Computed values

[HSE] θ-Al2O3 [C2/m], oxygen–aluminum divacancy, charge +1, spin 1, on the Al site with 4 O at a mean 1.77 Å and the O site with 3 Al at a mean 1.83 Å, about C1 symmetry, nucleus: Al with 6 O at 1.82 to 1.95 Å, part of the defect, 3.57 Å from the atom with the most spin (remark: the isotropic part lacks core polarization): aluminum-27 A-tensor principal value closest to zero = -11.8 MHz, ²⁷Al principal hyperfine constant Aii (middle in magnitude) = -12.6 MHz, principal ²⁷Al hyperfine coupling of largest magnitude = -13.1 MHz
[HSE] wurtzite AlN [P63mc], P on Al's site, charge -3, spin 1/2, about C1 symmetry, nucleus: Al with 4 N at 1.82 to 1.89 Å, 3.13 Å from the atom with the most spin (remark: this charge is never the stable one; the isotropic part lacks core polarization): aluminum-27 A-tensor principal value closest to zero = 38.9 MHz, ²⁷Al principal hyperfine constant Aii (middle in magnitude) = 39.1 MHz, principal ²⁷Al hyperfine coupling of largest magnitude = 46.8 MHz